DFT results

## BaCaZr2O6 [Imm2]
PBE results
remark: without LO-TO splitting
highest Γ-point phonon frequency: 752 cm⁻¹

## AgCuIn4 [I422], +1% uniaxial strain along [001]
PBEsol results
remark: without LO-TO splitting
highest Γ-point phonon frequency: 184 cm⁻¹